DFT results

At the BEEF-vdW on rev-vdW-DF2 geometries level, an ordered monolayer of the phosphonic acid C18H39O3P (R-PO(OH)2 → RPO3H* + ½ H2, R = octadecyl) on bare Al(111) (4.84 molecules per nm², 1 per cell) (remark: not checked against measurements; a thicker slab binds a little more weakly) shows a reaction energy per molecule (from the uncoated surface and the gas, negative if favourable) of -3.08 eV.